[r2SCAN] B8Ti3W4 [Immm, #71]: bulk modulus B_0 = 301 GPa
[r2SCAN] hafnium monoxide (HfO) [P-62m, #189]: bulk modulus B_0 = 225 GPa